Crystal  Case  Method  Remark  Energy change on reactant adsorption (adsorbed minus separated) [eV]
fully dehydroxylated α-quartz SiO2(0001) surface terminated by siloxane bridges  reaction SiH2(NEt2)2 → SiH2(NEt2)* + NEt2* (dissociative adsorption), 1.44 nm² cell  r2SCAN+rVV10  not checked against measurements  -0.59